At the r2SCAN+SOC level, ordered Cu₂Al₀.₅In₀.₅S₃ [#8] (ε_[001] = +2%, uniaxial) shows a DOS near E_F (about ±0.4 eV) of 0.530 states/eV per atom. According to WC, LaOsAl₄ [#51] has a DOS near E_F (about ±0.4 eV) of 0.418 states/eV per atom. According to PBEsol, Ag2CuSbSe4 [Pmm2] has a DOS near E_F (about ±0.4 eV) of 0.563 states/eV per atom and a relative energy vs. I4̄2m ordering of 54.79 meV per atom. According to HISS, Au₈Zn₂Al [#12] ((100)-plane biaxial strain: -1%) has a DOS near E_F (about ±0.4 eV) of 0.219 states/eV per atom.